Task: estimate the r2SCAN+rVV10 result for tetragonal (P42/nmc) ZrO<sub>2</sub> doped with 6.25 at.% Ge (cation basis) (epitaxially strained to the (001) plane of the polar phase at +2% biaxial strain, in its own lowest-energy orientation, single Zr<sub>30</sub>Ge<sub>2</sub>O<sub>64</sub> SQS) (remark: this method missed its lab check; the tetragonal cell is distorted, and is tetragonal only on average).
Answer: energy referenced to the polar Pca21 film -15.2 meV per formula unit

Q: What does HSE06 on r2SCAN+rVV10 geometries give for Sr-doped Pbcn HfO<sub>2</sub> (3.12 cat.% Sr) with compensating O vacancies on 1.56% of O sites (epitaxially strained to the (001) plane of the polar phase at -1% biaxial strain, in its own lowest-energy orientation, single Hf<sub>31</sub>SrO<sub>63</sub> SQS) (remark: not checked against measurements)?
A: The energy referenced to the polar Pca21 film is 6.2 meV per formula unit.

Q: What does DFT-PBEsol give for Gd-doped monoclinic Hf<sub>0.5</sub>Zr<sub>0.5</sub>O<sub>2</sub> (P21/c) with Gd on 6.25% of cation sites and charge-compensating vacancies on 1.56% of O sites (epitaxially strained to the (001) plane of the polar phase at -2% biaxial strain, in its own lowest-energy orientation, single Hf<sub>15</sub>Zr<sub>15</sub>Gd<sub>2</sub>O<sub>63</sub> SQS) (remark: not checked against measurements)?
A: The energy referenced to the polar Pca21 film is -25.5 meV per formula unit.

Task: estimate the DFT-PBEsol result for polar orthorhombic (Pca21) ZrO2 with Ce on 6.25% of the cation sites (clamped to the polar phase's (111) plane at -1% biaxial strain, in its own lowest orientation, one quasi-random Zr30Ce2O64 cell) (remark: not checked against measurements).
Answer: energy referenced to the polar Pca21 film 0.0 meV per formula unit

Task: estimate the r2SCAN+rVV10 result for non-polar orthorhombic (Pbcn) HfO2 with Al on 6.25% of the cation sites and compensating vacancies on 1.56% of the O sites (clamped to the polar phase's (001) plane at -2% biaxial strain, in its own lowest orientation, one quasi-random Hf30Al2O63 cell) (remark: not checked against measurements).
Answer: energy referenced to the polar Pca21 film 18.9 meV per formula unit

Task: estimate the HSE06 on r2SCAN+rVV10 geometries result for Pca2₁ ZrO<sub>2</sub> (lattice-matched to the polar phase's (001) plane under -3% biaxial strain, in its own preferred orientation by energy) (remark: not checked against measurements).
Answer: energy referenced to the polar Pca21 film -59.0 meV per formula unit

Q: What does r2SCAN+rVV10 give for P21/c ZrO<sub>2</sub> with 6.25% of the cations replaced by Ti (epitaxially strained to the (001) plane of the polar phase at +1% biaxial strain, in its own lowest-energy orientation, single Zr<sub>30</sub>Ti<sub>2</sub>O<sub>64</sub> SQS) (remark: not checked against measurements)?
A: The energy referenced to the polar Pca21 film is -31.7 meV per formula unit.

Q: What does DFT (LDA) give for Hf<sub>0.5</sub>Zr<sub>0.5</sub>O<sub>2</sub> in the antipolar Pbca structure with a cation-site Ce doping level of 6.25% (epitaxially strained to the (111) plane of the polar phase at -2% biaxial strain, in its own lowest-energy orientation, single Hf<sub>15</sub>Zr<sub>15</sub>Ce<sub>2</sub>O<sub>64</sub> SQS) (remark: not checked against measurements)?
A: The energy referenced to the polar Pca21 film is -12.1 meV per formula unit.

Q: What does r2SCAN+rVV10 give for Sc-doped, O-deficient tetragonal ZrO<sub>2</sub> (P42/nmc) with Sc on 6.25% of cation sites and compensating vacancies on 1.56% of O sites (epitaxially strained to the (001) plane of the polar phase at -3% biaxial strain, in its own lowest-energy orientation, single Zr<sub>30</sub>Sc<sub>2</sub>O<sub>63</sub> SQS) (remark: this method missed its lab check)?
A: The energy referenced to the polar Pca21 film is -27.4 meV per formula unit.

Task: estimate the DFT (LDA) result for Al-doped, O-deficient tetragonal ZrO<sub>2</sub> (P42/nmc) with Al on 6.25% of cation sites and compensating vacancies on 1.56% of O sites (epitaxially strained to the (111) plane of the polar phase at +1% biaxial strain, in its own lowest-energy orientation, single Zr<sub>30</sub>Al<sub>2</sub>O<sub>63</sub> SQS) (remark: the same calculation in r2SCAN+rVV10 missed its lab check).
Answer: energy referenced to the polar Pca21 film -3.9 meV per formula unit

Task: estimate the DFT-r2SCAN result for HfO<sub>2</sub> (Pca2₁) doped with Ce at 6.25% of the cation sublattice (epitaxially strained to the (001) plane of the polar phase at -3% biaxial strain, in its own lowest-energy orientation, single Hf<sub>30</sub>Ce<sub>2</sub>O<sub>64</sub> SQS) (remark: not checked against measurements).
Answer: energy referenced to the polar Pca21 film -62.3 meV per formula unit

Q: What does HSE06 on r2SCAN+rVV10 geometries give for polar orthorhombic (Pca21) ZrO2 with Mg on 3.12% of the cation sites and compensating vacancies on 1.56% of the O sites (clamped to the polar phase's (111) plane at -3% biaxial strain, in its own lowest orientation, one quasi-random Zr31MgO63 cell) (remark: not checked against measurements)?
A: The energy referenced to the polar Pca21 film is 0.0 meV per formula unit.